DFT results

| formula | space group | system | functional | result |
|---|---|---|---|---|
| Na3BS3 | C2/c | - | DFT (LDA) | calculated band gap E$_g$ 2.3 eV |
| Ni$_{14}$Ca$_5$B$_{10}$ | Fmmm, orthorhombic | - | DFT-PBE | formation enthalpy -0.3 eV/atom |
| SnSSe | C2/m, monoclinic | uniaxially strained by +1% along [010], zero transverse strain | PBE0@PBE | calculated E$_g$ (direct) 2.294 eV |
| K$_3$CO$_3$F | R$\bar{3}$c, rhombohedral | - | HSE06@PBE | calculated E$_g$ (direct) 5.661 eV |